Simulation summary

YZnNiGe₂ (I-4m2) was studied in HSE06 hybrid DFT, where its mean density of states in a window of roughly ±0.4 eV centred on EF equals 0.187 states/eV per atom.
LaIr₂Ga₂ (I4/mmm) was studied in SG4, where its mean density of states in a window of roughly ±0.4 eV centred on EF equals 0.464 states/eV per atom.
Ca₃WN₃ (P6₃/m) was studied in r2SCAN meta-GGA, where its mean density of states in a window of roughly ±0.4 eV centred on EF equals 0.375 states/eV per atom, its polycrystalline shear modulus in the Voigt-Reuss-Hill approximation equals 33.47 GPa, its VRH-averaged elastic modulus E equals 85.28 GPa, its stiffness matrix element C11 equals 88.43 GPa, its stiffness matrix element C12 equals 42.25 GPa and its stiffness matrix element C13 equals 44.74 GPa.
Within r2SCAN meta-GGA, the point defect I_S (8-fold site) in cerium disulfide (CeS₂) (P4/nmm) (1 in every 16 substituted) is found to have a mean density of states in a window of roughly ±0.4 eV centred on EF of 0.691 states/eV per atom, a spin polarization around the Fermi energy of 75.07 % and a highest spin magnetic moment among all atomic sites of 0.935 Bohr magnetons.
Within rev-vdW-DF2, the point defect Cd_Au in SrAuSi (P-6m2) (1 in every 8 substituted) is found to have a mean density of states in a window of roughly ±0.4 eV centred on EF of 0.505 states/eV per atom.
The neutral point defect Ir_Pd (4-fold site) in Ca₂IrPd₃Ga₄ (P-4m2) (30-atom simulation cell) was studied in BEEF-vdW, where its mean density of states in a window of roughly ±0.4 eV centred on EF equals 0.410 states/eV per atom.
Within r²SCAN+rVV10, the point defect Al_Fe in CuAl2-type iron digermanide (1 in every 8 substituted) is found to have a mean density of states in a window of roughly ±0.4 eV centred on EF of 0.349 states/eV per atom, a spin polarization around the Fermi energy of 4.82 %, a net spin magnetization integrated over the cell of 11.13 Bohr magnetons and a highest spin magnetic moment among all atomic sites of 2.258 Bohr magnetons.
Within r²SCAN+rVV10+SOC, a neutral Zn-on-Mg antisite in MgLaCuZn (F-43m) (32-atom cell) is found to have a mean density of states in a window of roughly ±0.4 eV centred on EF of 0.515 states/eV per atom.
Within optB88-vdW, a neutral La vacancy (site 3 of 4) in La10Sn4O3 (I4/mmm) (34-atom cell) is found to have a mean density of states in a window of roughly ±0.4 eV centred on EF of 0.863 states/eV per atom.
Within DFT (PBEsol), NbS (P-6m2) is found to have a mean density of states in a window of roughly ±0.4 eV centred on EF of 0.580 states/eV per atom.
Within vdW-DF-C09, the neutral point defect Nb_Ru in RuNbO₄ (R-3m) (24-atom simulation cell) is found to have a mean density of states in a window of roughly ±0.4 eV centred on EF of 0.710 states/eV per atom.
The point defect In_Sn in ScAgSn (P6₃mc) (1 in every 12 substituted) was studied in BEEF-vdW, where its mean density of states in a window of roughly ±0.4 eV centred on EF equals 0.303 states/eV per atom.